Simulation summary

At the r2SCAN on HSE06 geometries level, a complex of zinc incorporated on the aluminum sublattice and calcium incorporated on the aluminum sublattice in AlN (charge -1, spin 1/2, about Cs symmetry, nucleus: Ca with 5 N at 2.18 to 2.89 Å, part of the defect, 2.19 Å from the atom with the most spin) shows a quadrupole coupling eQVzz/h of ⁴³Ca of -2.14 MHz and a net spin on the atom (in its Voronoi cell) of 0.040 electrons. At the HSE06 level, a complex of an oxygen vacancy and calcium incorporated on the aluminum sublattice in alpha-Al2O3 (R-3c) (charge +2, spin 1/2, about C1 symmetry, nucleus: Ca with 8 O at 2.10 to 2.79 Å, part of the defect, 2.78 Å from the atom with the most spin) shows a quadrupole coupling eQVzz/h of ⁴³Ca of -7.18 MHz, a field-gradient asymmetry η of 0.46, a net spin on the atom (in its Voronoi cell) of 0.000 electrons, a net s spin on the atom (in its PAW sphere) of -0.001 electrons and a net d spin on the atom (in its PAW sphere) of -0.001 electrons. At the PBEsol on HSE06 geometries level, a complex of lithium incorporated on the gallium sublattice and calcium incorporated on the gallium sublattice in GaN (charge -2, spin 1/2, about Cs symmetry, nucleus: Ca with 5 N at 2.19 to 2.93 Å, part of the defect, 2.19 Å from the atom with the most spin) shows a quadrupole coupling eQVzz/h of ⁴³Ca of 1.69 MHz and a net spin on the atom (in its Voronoi cell) of 0.038 electrons.